With r2SCAN+rVV10, we obtain for Pt3InAs5 (space group No. 29) a calculated band gap of 0.0 eV.
With HSE, we obtain for MgCdSe2 (space group I-42d) a calculated band gap of 2.5 eV.
With r²SCAN, we obtain for CoPd5ZnS2 (space group No. 119) a net moment of 0.0 μB per atom.
Calculations on BaP3 (space group C2/m) with r²SCAN yield an energy of formation of -0.8 eV per atom.
With r2SCAN+U, we obtain for LaCu3AlTc3O12 (space group No. 148) a gain of the lowest order found, collinear or not, over the try's own of 16.2 meV per magnetic atom, a gain of a non-collinear order with the crystal held of 18.1 meV per magnetic atom, an angle between the nearest spins that lie on no one line of 125 °, a gain of a non-collinear order over the lowest collinear one of 16.2 meV per magnetic atom, a gain of a non-coplanar order over the lowest flat or collinear one of 0.0 meV per magnetic atom and a lead of the lowest order, collinear or not, over parallel spins of 173 meV per magnetic atom.
With HSE, we obtain for ScHS (space group No. 187) a calculated least direct gap of 1.70 eV.
Calculations on Ta2Ru3 (space group No. 62) with r²SCAN yield a bulk modulus of 272 GPa.
With r2SCAN+rVV10, we obtain for Li2HgSnTe4 (space group No. 31) an energy of formation of -0.6 eV per atom.